Calculated properties

thermal ALD of Ir on Ir(100) using Ir(acac)3 and H2, doses: 10 Pa for 2 s then 100 Pa for 10 s, with 5 s purges, acac: acetylacetonate by a mean-field microkinetic model on r2SCAN+rVV10//rev-vdW-DF2 (worse than guessing on published processes) (remark: this model missed its lab check; the model has no sink for the precursor's carbon, so any that stays limits growth; saturation is unsure, as dense layers rebuild the surface) -> lowest temperature of the ALD window (scanned from 50 to 400 °C) 225 °C